{"compound": "OH-terminated amorphous SiO₂ (4.1 OH nm⁻²)", "system": "reaction O-H* + O-Al(OMe)2* → (O)2Al(OMe)* + MeOH (later ligand exchange; following O-H* + Al(OMe)3 → O-Al(OMe)2* + MeOH; the grafted Al is bonded to one O and one OH of the surface), 1.45 nm² cell", "method": "HSE06-D3(BJ)//r2SCAN+rVV10", "remark": "r2SCAN+rVV10 missed its lab check on barriers; one patch of a glass that a learned potential made", "activation energy [eV]": 0.14, "reverse barrier from the adsorbed products [eV]": 0.26, "overall energy barrier including desorption (largest rise from any state to a subsequent one) [eV]": 1.70}